Computed values

formula, space group, system, functional, result
Ba2CuAu, P6_3/mmc, uniaxial [1-100] strain of +1.5%, DFT (r2SCAN), lowest zone-centre optic mode frequency (negative when imaginary) 10.23 cm-1
L12 VIr3, -, -, optB88-vdW, lowest zone-centre optic mode frequency (negative when imaginary) 111.9 cm-1
Y3AlSb4, R3m, -, SevenNet-0 (machine-learned potential), lowest zone-centre optic mode frequency (negative when imaginary) 14.44 cm-1
Ga2AlN3, P3m1, -, DFT-PBEsol, lowest zone-centre optic mode frequency (negative when imaginary) 121.5 cm-1; mean phonon thermal conductivity κph at a temperature of 300 K 129.4 W/mK; phonon thermal conductivity perpendicular to the c-axis at room temperature 146.2 W/mK; c-axis component of the lattice thermal conductivity tensor at room temperature 95.83 W/mK; orientation-averaged phonon thermal conductivity at room temperature for isotopically pure material 143.6 W/mK
VMnIn2, F-43m, -, DFT (r2SCAN), lowest zone-centre optic mode frequency (negative when imaginary) 104.0 cm-1
TaCu5Al4, P4/mmm, -, DFT (r2SCAN), lowest zone-centre optic mode frequency (negative when imaginary) 72.05 cm-1
Ga2At3, I4_1/amd, (110)-plane biaxial strain: +0.75%, DFT (LDA), lowest zone-centre optic mode frequency (negative when imaginary) -40.09 cm-1
La4NiGa3, Pmm2, -, DFT-PBEsol, lowest zone-centre optic mode frequency (negative when imaginary) -28.71 cm-1
Ag2CdSnBr6, R3, using the Na2CdSnBr6 cell parameters, DFT (r2SCAN), lowest zone-centre optic mode frequency (negative when imaginary) 32.51 cm-1; direction-averaged optical dielectric constant 4.783; mean long-wavelength refractive index 2.187
lithium hexafluoroniobate (LiNbF6), C2/m, -, DFT-PBEsol, lowest zone-centre optic mode frequency (negative when imaginary) 14.96 cm-1; direction-averaged optical dielectric constant 2.132; mean long-wavelength refractive index 1.460
InGaS3, Cmc2_1, (010)-plane biaxial strain: -1.5%, rVV10, lowest zone-centre optic mode frequency (negative when imaginary) 38.78 cm-1
Ba2Zn3, R-3m, -, DFT-PBEsol, lowest zone-centre optic mode frequency (negative when imaginary) 50.47 cm-1